Calculated properties

a-SiO<sub>2</sub> surface with 4.1 Si-CH<sub>3</sub> moieties per nm², one impact of a neutral 25 eV Kr atom, 0° incidence, aim 0.1 Å from the highest Si atom, line of flight 1.28 Å from H at +1.7 Å and 1.40 Å from C at +0.8 Å relative to the top, T<sub>slab</sub> = 0 K / r2SCAN+rVV10 on r2SCAN geometries (remark: not checked against measurements; one trajectory, not a mean; a learned potential made the glass; too near zero to tell its sign) / reaction energy for initial slab + free projectile → relaxed slab + outgoing species at rest 0.23 eV